| Compound | Symmetry | Functional | Mean distance from Sr to its 12 nearest neighbours [Å] | Mean distance from Ca to its 12 nearest neighbours [Å] |
|---|---|---|---|---|
| SrCa3Au4As4 | C2/m | DFT (r2SCAN) | 3.306 | 3.251 |